Simulation summary

Q: What does HSE06 ΔSCF on r²SCAN+rVV10 geometries give for a surface Zn atom (bonded to 2 O, and to Ru of the adsorbate; 0.9 Å below the adsorbate-free surface's top heavy atom) beside intact adsorbed Ru(EtCp)2 on bare amorphous InGaZnO4 substrate (coverage = 0.86/nm2) (remark: its lab check passed, but had no case like this; one small patch, and a learned potential made the glass; a bond of the surface opens)?
A: The XPS chemical shift of Zn 2p3/2 from the substrate component is 0.45 eV.

Task: estimate the rev-vdW-DF2 result for the reaction Al(Me-amd)(CH3)* → Al(CH3)* + Me-amd* on Rh(111) (Me-amd: N,N'-dimethylacetamidinate).
Answer: length of the breaking Al-N bond in the transition state 2.65 angstrom, imaginary frequency of the transition state (magnitude, rigid slab) 132 1/cm, Bader charge on the adsorbate in the transition state (net) 0.90 e and ZPE difference between transition state and initial state 0.00 eV

Task: estimate the r²SCAN+rVV10 result for the etch step (*O)2GeF2 + HCl(g) → (*O)GeClF2 + *OH (HCl breaking the Ge-O back bond; once the site has reacted with 1 HF; Ge in place of the reacting Si atom) on α-cristobalite SiO2(101) with 4.9 single silanols per nm² (1.63 nm² cell).
Answer: final-state length of the newly formed Ge–Cl bond 2.09 angstrom and final-state length of the newly formed O–H bond 0.96 angstrom

Task: estimate the r²SCAN+rVV10 result for monoclinic (P21/c) Hf0.5Zr0.5O2 with Sc on 6.25% of the cation sites and compensating vacancies on 1.56% of the O sites (clamped to the polar phase's (001) plane at +2% biaxial strain, in its own lowest orientation, one quasi-random Hf15Zr15Sc2O63 cell).
Answer: effective coordination number of O 3.4 and average length of bonds to O 2.131 angstrom